Calculated properties

At the DFT (PBEsol) level, CaGeN (P4/nmm) (+1% uniaxial strain along [001]) shows a density of states within about 0.2 eV of the Fermi level of 0.173 states/eV per atom, an energy relative to the unstrained cell of 1.256 meV/atom and a uniaxial stress, positive in tension of 2.543 GPa.
According to DFT (PBEsol), CaFe2Al3 (P4/mmm) (remark: doubtful: it relaxed to a cell whose proportions differ from the given one's by over 8%) has a density of states within about 0.2 eV of the Fermi level of 0.905 states/eV per atom, a spin polarisation near the Fermi level of -55.77 % and a largest spin moment on one atom of 0.580 μB.
According to BEEF-vdW, Rb (Fddd) has a density of states within about 0.2 eV of the Fermi level of 0.909 states/eV per atom, a mean Fermi velocity of 6.248 10⁵ m/s and an energy relative to the bcc structure of 58.78 meV/atom.
At the LDA+U level, MnPd2PtO6 (Cmmm) (+1.5% biaxial strain in the (001) plane) shows a density of states within about 0.2 eV of the Fermi level of 0.413 states/eV per atom, a spin polarisation near the Fermi level of -21.95 % and a largest spin moment on one atom of 4.379 μB.
According to hybrid DFT (HSE06), Pt3Cu2 (R-3m) (at 4 GPa) (remark: doubtful: the average over energy may be far from the value at the Fermi level itself, and can even change the other way) has a density of states within about 0.2 eV of the Fermi level of 0.468 states/eV per atom.
According to r2SCAN+rVV10, VB3 (C2/m) has a density of states within about 0.2 eV of the Fermi level of 0.173 states/eV per atom.
According to GFN1-xTB (tight binding), 3R-NbSe2 (R3m) (+0.5% biaxial strain in the (0001) plane) (remark: doubtful: it relaxed to a cell whose proportions differ from the given one's by over 8%) has a density of states within about 0.2 eV of the Fermi level of 1.520 states/eV per atom, a mean Fermi velocity of 1.186 10⁵ m/s, an energy relative to the unstrained cell of 0.466 meV/atom and a mean in-plane stress, positive in tension of 0.520 GPa.
According to optB88-vdW, Hf4RhZn (P4/mmm) (+2% biaxial strain in the (001) plane) has a density of states within about 0.2 eV of the Fermi level of 0.614 states/eV per atom.
At the revTPSS level, MoGe (Cmcm) shows a density of states within about 0.2 eV of the Fermi level of 0.541 states/eV per atom and a mean Fermi velocity of 3.412 10⁵ m/s.
At the HSE12s level, ordered Hf0.75Ti0.25N (I4/mmm) shows a density of states within about 0.2 eV of the Fermi level of 0.289 states/eV per atom.
According to hybrid DFT (HSE06), MnFe2Ni (R-3m) has a density of states within about 0.2 eV of the Fermi level of 0.374 states/eV per atom, a spin polarisation near the Fermi level of -39.80 % and a largest spin moment on one atom of 3.933 μB.
According to DFT (PBEsol), CaLu3 (P-6m2) has a density of states within about 0.2 eV of the Fermi level of 1.609 states/eV per atom, a mean Fermi velocity of 1.522 10⁵ m/s, a Drude plasma energy (mean over directions) of 2.014 eV, a Drude plasma energy (along c) of 1.728 eV, a resistivity times mean free path, ρλ (mean over directions) of 20.93 10⁻¹⁶ Ω m² and a resistivity times mean free path, ρλ (in the basal plane) of 19.34 10⁻¹⁶ Ω m².
According to PBEsol+SOC, La2FeZnO6 (R-3) has a density of states within about 0.2 eV of the Fermi level of 0.569 states/eV per atom, a largest spin moment on one atom of 1.696 μB and a largest orbital moment on one atom, in size of 0.070 μB.
According to WC, Co3NiMn4 (Im-3m) has a density of states within about 0.2 eV of the Fermi level of 0.736 states/eV per atom, a spin polarisation near the Fermi level of 71.93 % and a largest spin moment on one atom of 3.124 μB.
At the DFT (r2SCAN) level, ScGa3N3As (P3m1) shows a density of states within about 0.2 eV of the Fermi level of 0.051 states/eV per atom.
At the DFT (PBEsol) level, AgPdSn (Amm2) (on the lattice of AgInSn) shows a density of states within about 0.2 eV of the Fermi level of 0.409 states/eV per atom, a mean Fermi velocity of 7.329 10⁵ m/s, a Drude plasma energy (mean over directions) of 5.783 eV and a resistivity times mean free path, ρλ (mean over directions) of 13.10 10⁻¹⁶ Ω m².
At the DFT (PBEsol) level, TiV2SiC4 (P3m1) (on the lattice of TiMo2SiC4) shows a density of states within about 0.2 eV of the Fermi level of 0.533 states/eV per atom.
According to hybrid DFT (HSE06), GeSi6C (P3m1) has a density of states within about 0.2 eV of the Fermi level of 0.041 states/eV per atom.
According to DFT (PBEsol), AuSn2 (Pnnm) has a density of states within about 0.2 eV of the Fermi level of 0.338 states/eV per atom, a Drude plasma energy (mean over directions) of 5.779 eV and a resistivity times mean free path, ρλ (mean over directions) of 15.25 10⁻¹⁶ Ω m².
According to rev-vdW-DF2, TaTiNb4Si4 (P4/m) has a density of states within about 0.2 eV of the Fermi level of 0.548 states/eV per atom.
At the N12 level, MoRh6Sn (P4/mmm) shows a density of states within about 0.2 eV of the Fermi level of 0.707 states/eV per atom.
At the DFT (LDA) level, Nb2Ta (C2/m) (+1% uniaxial strain along [100]) shows a density of states within about 0.2 eV of the Fermi level of 1.384 states/eV per atom, a mean Fermi velocity of 4.821 10⁵ m/s, an energy relative to the unstrained cell of 0.421 meV/atom and a uniaxial stress, positive in tension of 1.000 GPa.
According to r2SCAN+rVV10, hR24-WB3 has a density of states within about 0.2 eV of the Fermi level of 0.099 states/eV per atom.
According to optB86b-vdW, ordered Zr0.5Ti0.5Se2 (C2/m) has a density of states within about 0.2 eV of the Fermi level of 0.189 states/eV per atom.
At the vdW-DF-cx level, Ti2MoAu (P4/mmm) shows a density of states within about 0.2 eV of the Fermi level of 0.852 states/eV per atom and a mean Fermi velocity of 3.304 10⁵ m/s.
According to DFT (r2SCAN), shandite-type Ni3In2Se2 has a density of states within about 0.2 eV of the Fermi level of 0.508 states/eV per atom.
In experiments on unstrained TiN (Fm-3m), the plasma energy is 7 eV. At the AM05 level, TiN (+3.6% shear strain between [001] and [110]) shows a density of states within about 0.2 eV of the Fermi level of 0.403 states/eV per atom, a mean Fermi velocity of 7.214 10⁵ m/s, a Drude plasma energy (mean over directions) of 7.869 eV, a resistivity times mean free path, ρλ (mean over directions) of 5.941 10⁻¹⁶ Ω m², an energy relative to the unstrained cell of 6.495 meV/atom and a shear stress of 6.062 GPa.
According to DFT (r2SCAN), MgCo5 (P-62m) (on the lattice of MgRh5) has a density of states within about 0.2 eV of the Fermi level of 0.889 states/eV per atom and a spin polarisation near the Fermi level of -68.32 %.
According to DFT (PBEsol), ZrFe4Pd (F-43m) has a density of states within about 0.2 eV of the Fermi level of 0.989 states/eV per atom, a spin polarisation near the Fermi level of -22.68 %, a shear modulus (Hill average) of 95.86 GPa, a Young's modulus (Hill average) of 244.0 GPa, an elastic constant C11 of 282.6 GPa and an elastic constant C12 of 127.3 GPa.
According to DFT (LDA), AuGaSSe (P63mc) has a density of states within about 0.2 eV of the Fermi level of 0.693 states/eV per atom.
At the HSE12s level, VMo2NbC4 (Cmmm) shows a density of states within about 0.2 eV of the Fermi level of 0.407 states/eV per atom.
According to DFT (PBEsol), SbTe5 (P2/m) (+3% biaxial strain in the (001) plane, other dimensions held) has a density of states within about 0.2 eV of the Fermi level of 0.494 states/eV per atom, an energy relative to the unstrained cell of 14.18 meV/atom and a mean in-plane stress, positive in tension of 2.270 GPa.